Calculated properties

trigonal ZrPtS2Se2 (space group P-3m1, No. 164); rVV10 (remark: doubtful: the average over energy may be far from the value at the Fermi level itself, and can even change the other way); density of states N(E) averaged over approximately E_F ± 0.4 eV 0.234 states/eV per atom
YNiZn11 (space group P-1), neutral Zn vacancy (next to 10 Zn), 26-atom cell; OFR2; density of states N(E) averaged over approximately E_F ± 0.4 eV 0.408 states/eV per atom
TaWS3Se, N substituting for S (site 1 of 3) in a sheet, 1 in 18; HSE; density of states N(E) averaged over approximately E_F ± 0.4 eV 0.320 states/eV per atom
beta1-Cu3Al, point defect Pb_{Al}, 1 out of 8; r²SCAN; density of states N(E) averaged over approximately E_F ± 0.4 eV 0.267 states/eV per atom